DFT results

compound & space group & system & theory & remark & result \\
\hline
an isolated pair of neutral V and Br atoms & - & lowest electronic state found, relative to the separate atoms & scalar-relativistic MP2 & not checked against measurements & interaction potential at an internuclear distance of 1.5 Å 10.89 eV; interaction potential at an internuclear distance of 1.8 Å 0.023 eV \\
gas-phase reaction WCp(CO)2(NO) → WCp(CO)(NO) + CO & - & - & a collision-limit estimate on r²SCAN-D4//PBE0-D3(BJ) & not checked against measurements; a ground state's spin is unsure & maximum possible log10 k∞ at 200 °C, k∞ in s⁻¹ -12.8; maximum possible log10 k∞ at 300 °C, k∞ in s⁻¹ -7.4; maximum possible log10 k∞ at 400 °C, k∞ in s⁻¹ -3.6 \\
gaseous Rh(PMe3)⁺ & - & triplet, cation of: (trimethylphosphine)rhodium & ωB97X-D3(BJ) & - & stockholder (Hirshfeld) charge on Rh 0.49 e; Hirshfeld charge on the trimethylphosphine ligand 0.51 e; integrated spin density on the Rh atom (Hirshfeld partitioning) 1.89; sum of Hirshfeld atomic spin populations over the PMe3 ligand 0.10 \\
Mg1 O1 & - & substitutional As impurity at the O site (As_O), charge state +1, 2 unpaired electrons, free-carrier scattering neglected, defect concentration 1 × 10²⁰ cm⁻³, T = 300 K, RTA & HSE06 (partly with r²SCAN force constants) + T-matrix and Boltzmann transport & the same calculation in r2SCAN missed its lab check on dopants that give free carriers; the defect's scattering is probably a little low; leaves out scattering by the defect's spin or reorientation & phonon frequency at 50% cumulative lattice thermal conductivity 5.6 THz; mean free path below which phonons carry 50% of the heat 25 nm \\
gaseous NiCl2(NMe3) & - & name: dichloro(trimethylamine)nickel & r²SCAN-D4//ωB97X-D3(BJ) & not checked against measurements & vertical IP 8.93 eV; AIE (cation is a loosely bound fragment complex) 8.56 eV; VEA 1.62 eV; adiabatic electron affinity (EA_a) 1.73 eV; vertical electron detachment energy of the anion 1.92 eV \\
[Ru(H2O)6]³⁺(aq) + H2NSO3⁻(aq) ⇌ [Ru(H2NSO3)(H2O)5]²⁺(aq) + H2O & - & ligand, in any protonation state: sulfamate & r²SCAN-D4/SMD//B3LYP-D4 with no outer waters & the same calculation in ωB97M-V/SMD missed its lab check; the method's mean absolute error on like measurements is 8.8 log units & binding constant expressed as log10 K at 25 °C 12.2 \\
amorphous InGaZnO4 of low density (4.75 g/cm³) & - & O atom (bonded to 1 In and 2 Ga at 1.83 to 2.19 Å), defect-free, quenched sample 4 & r²SCAN with semicore states & such values missed their lab check; a learned potential made the glass & ¹⁷O NMR quadrupolar coupling parameter C_Q -5.37 MHz \\
ZnO (P63mc) with Nb on 6.25% of the Zn sites (2.6×10²¹ cm⁻³) & - & periodic array of neutral dopants, at the undoped r2SCAN lattice, no spin-orbit coupling & TASK on r²SCAN geometries & not checked against measurements & mean energy of the third-lowest majority-spin Nb d level in the conduction band (above the valence band edge) 5.03 eV; bottom of the third-lowest majority-spin Nb d level in the conduction band (above the valence band edge) 4.56 eV; top of the third-lowest majority-spin Nb d level in the conduction band (above the valence band edge) 6.10 eV; filling of the third-lowest majority-spin Nb d level in the conduction band 0.0 %; share on Nb of the third-lowest majority-spin Nb d level in the conduction band 56 % \\
Cl/GaN(0001) at θ = 0.75 Cl per surface Ga & - & surface Cl atom (bonded to Ga; level with the surface's top heavy atom; one of 3 alike) & r²SCAN ΔSCF on r²SCAN+rVV10 geometries & its lab check passed, but had no case like this; the slab has an unscreened polarization field & chlorine 2p3/2 ionisation energy referred to the vacuum level and calibrated against one measured line 204.38 eV \\
amorphous Al2O3 with 7.2×10¹⁴ OH/cm² & - & reaction O-H* + Mo(NtBu)2(NMe2)2 → O-Mo(NtBu)2(NMe2)* + HNMe2 (Mo(NtBu)2(NMe2)2 = bis(tert-butylimido)bis(dimethylamido)molybdenum) at a full inhibitor layer of ethanol (bound by EtOH + OH* → C2H5O* + H2O; 5.4 per nm²), 1.11 nm² surface unit cell & rev-vdW-DF2//r²SCAN+rVV10 & not checked against measurements; a surface atom is drawn up, over an unknown barrier; an unconfirmed saddle; one patch of a glass that a learned potential made; the slab has a lower form & ETS − E(separated reactants) 2.03 eV; ETS(inhibited) − ETS(uninhibited), each at its best site 2.92 eV \\
monoclinic Ga2O3 & - & complex formed by a H interstitial defect and a substitutional Hf impurity at the Ga site (H_i–Hf_Ga), charge 0, at a 6-fold site of Ga, Cs symmetry, local vibrational mode: the 2nd highest of 3 & r2SCAN & - & fraction of the mode's kinetic energy localized on the defect's H atom 0.93; normalized kinetic energy distribution (KED) weight in the mode for a neighboring O atom 2.26 Å away from the defect's H 0.05 \\
Mo1 Si1 Zr1 & Pnma, orthorhombic & relaxed using the r2SCAN functional, b the shortest axis and c the longest & HSE06 & - & ballistic conductance per unit area across the (111) plane 0.283 ×10¹⁵ S/m² \\
third transition state for cleavage of the Ge–Si bond in the SiGe cluster model GeF3-SiH3 by HF2⁻ in aqueous solution & - & 3 further explicit waters, etchant at 1 mol/L, associative path; at this point: Ge-Si breaks and H transfer & ωB97M-V/SMD//B3LYP-D4 & - & Wiberg bond index of the Ge–Si bond to the leaving group 0.38; IAO partial charge of the central Ge 1.72 e; leaving-silicon IAO charge 0.35 e \\
bare Mo(110) & - & ordered monolayer of the amine C4H11N (R-NH2 → RNH2*, R = butyl), 4.77 molecules per nm², 1 per cell & optB88-vdW on rev-vdW-DF2 geometries & not checked against measurements & grafting energy per molecule from the vapour onto the ungrafted surface (favourable when negative) -1.42 eV \\
Zn-substituted wurtzite GaN, 12.5% on cation sites, with 4.17% of N sites vacant to compensate & - & σ = 0, monodomain, single SQS configuration, Ga42Zn6N46 & r²SCAN+rVV10 & this method missed its lab check & d33 3.2 pm/V; d31 -1.7 pm/V; d15 -3.9 pm/V; thin-film piezoelectric coefficient d33,f along c, substrate-clamped 2.30 pm/V \\
SiGe (F-43m) with Al on 0.926% of the Ge sites (2.2×10²⁰ cm⁻³) & - & ordered alloy, periodic array of neutral dopants, at the undoped r2SCAN lattice, no spin-orbit coupling & r2SCAN & not checked against measurements & εv − εF 0.133 eV; Fermi level position below the conduction band minimum 0.885 eV \\